Simulation summary

Q: What does CCSD(T)//ωB97X-D3(BJ) give for the gas-phase ligand exchange In(CH3)3 + SnCl4 → In(CH3)2Cl + Sn(CH3)Cl3 (remark: not checked against measurements)?
A: The reaction enthalpy ΔHr (298 K) is -94.8 kJ/mol.

Task: estimate the r²SCAN-D4//ωB97X-D3(BJ) result for gas-phase silyl group transfer between CuI and SiH2Cl2 producing Cu(SiHCl2) and HI (remark: not checked against measurements).
Answer: reaction enthalpy ΔHr (298 K) 86.3 kJ/mol

Task: estimate the ωB97M-V//ωB97X-D3(BJ) result for the gas-phase abstraction Pt(MeCp)(CH3)3 + CF3 → Pt(MeCp)(CH2)(CH3)2 + CHF3 (remark: this method missed its lab check on transition metals' reaction enthalpies).
Answer: reaction enthalpy ΔHr (298 K) -27.8 kJ/mol, reaction Gibbs free energy (T = 100 °C, p = 1 bar) -28.0 kJ/mol, reaction Gibbs free energy (T = 200 °C, p = 1 bar) -28.4 kJ/mol, reaction Gibbs free energy (T = 300 °C, p = 1 bar) -28.9 kJ/mol and reaction Gibbs free energy (T = 400 °C, p = 1 bar) -29.5 kJ/mol

Task: estimate the r²SCAN-D4//ωB97X-D3(BJ) (ωB97X-V for some structures) result for the gas-phase oxidative addition Ru(cymene) + CH3OH → RuH(cymene)(CH3O) (cymene: p-cymene) (remark: the same calculation in ωB97M-V missed its lab check on transition metals' reaction enthalpies).
Answer: reaction enthalpy ΔHr (298 K) -199.1 kJ/mol

Q: What does ωB97M-V//ωB97X-D3(BJ) give for the gas-phase oxidative addition W(CO)5 + PH3 → WH(PH2)(CO)5 (remark: this method missed its lab check on transition metals' reaction enthalpies; a species has a lower, rearranged form)?
A: The reaction enthalpy ΔHr (298 K) is -60.5 kJ/mol, the reaction Gibbs free energy (T = 100 °C, p = 1 bar) is -10.2 kJ/mol, the reaction Gibbs free energy (T = 200 °C, p = 1 bar) is 3.4 kJ/mol, the reaction Gibbs free energy (T = 300 °C, p = 1 bar) is 16.6 kJ/mol and the reaction Gibbs free energy (T = 400 °C, p = 1 bar) is 29.7 kJ/mol.

Task: estimate the PW6B95-D3(BJ)//ωB97X-D3(BJ) result for the gas-phase ligand exchange InCl3 + BBr3 → InBrCl2 + BBr2Cl (remark: not checked against measurements).
Answer: reaction enthalpy ΔHr (298 K) -30.7 kJ/mol

Task: estimate the ωB97M-V//ωB97X-D3(BJ) result for the gas-phase ligand exchange TaH3Cp2 + AlCl3 → TaH3CpCl + AlCpCl2 (remark: not checked against measurements).
Answer: reaction enthalpy ΔHr (298 K) 118.9 kJ/mol, reaction Gibbs free energy (T = 100 °C, p = 1 bar) 101.3 kJ/mol, reaction Gibbs free energy (T = 200 °C, p = 1 bar) 96.8 kJ/mol, reaction Gibbs free energy (T = 300 °C, p = 1 bar) 92.4 kJ/mol and reaction Gibbs free energy (T = 400 °C, p = 1 bar) 87.9 kJ/mol

Task: estimate the CCSD(T)//ωB97X-D3(BJ) result for the ligand-exchange pathway from Nb(C2H5)F4 + Zn(C2H5)2 to Nb(C2H5)2F3 + Zn(C2H5)F in the gas phase (remark: not checked against measurements).
Answer: reaction enthalpy ΔHr (298 K) 42.4 kJ/mol

Q: What does PW6B95-D3(BJ)//ωB97X-D3(BJ) give for the gas-phase ligand exchange Ru(acac)2(CO)2 + SiH2I2 → Ru(acac)I(CO)2 + SiH2IOC(CH3)(CHC(CH3)(O)) (acac: acetylacetonate) (remark: not checked against measurements)?
A: The reaction enthalpy ΔHr (298 K) is 20.2 kJ/mol.

Task: estimate the ωB97M-V//ωB97X-D3(BJ) result for the gas-phase proton-transfer reaction BBr2OH + H2O → BBr(OH)2 + HBr.
Answer: reaction enthalpy ΔHr (298 K) -65.3 kJ/mol, reaction Gibbs free energy (T = 100 °C, p = 1 bar) -59.7 kJ/mol, reaction Gibbs free energy (T = 200 °C, p = 1 bar) -58.2 kJ/mol, reaction Gibbs free energy (T = 300 °C, p = 1 bar) -56.7 kJ/mol and reaction Gibbs free energy (T = 400 °C, p = 1 bar) -55.3 kJ/mol

Task: estimate the ωB97M-V//ωB97X-D3(BJ) result for the gas-phase protolysis SiCl2(CH3)2 + HCl → SiCl3CH3 + CH4.
Answer: reaction enthalpy ΔHr (298 K) -84.9 kJ/mol, reaction Gibbs free energy (T = 100 °C, p = 1 bar) -81.1 kJ/mol, reaction Gibbs free energy (T = 200 °C, p = 1 bar) -79.9 kJ/mol, reaction Gibbs free energy (T = 300 °C, p = 1 bar) -78.4 kJ/mol and reaction Gibbs free energy (T = 400 °C, p = 1 bar) -76.8 kJ/mol

Task: estimate the ωB97M-V//ωB97X-D3(BJ) result for gas-phase Ru(p-cymene)(TMM) + CH3 ⟶ Ru(cyclo[C(CH(CH3)2)CHCHC(CH2)CHCH])(TMM) + CH4 (cymene: p-cymene, tmm: trimethylenemethane) (remark: this method missed its lab check on transition metals' reaction enthalpies).
Answer: reaction enthalpy ΔHr (298 K) -54.0 kJ/mol, reaction Gibbs free energy (T = 100 °C, p = 1 bar) -49.1 kJ/mol, reaction Gibbs free energy (T = 200 °C, p = 1 bar) -47.9 kJ/mol, reaction Gibbs free energy (T = 300 °C, p = 1 bar) -46.5 kJ/mol and reaction Gibbs free energy (T = 400 °C, p = 1 bar) -45.2 kJ/mol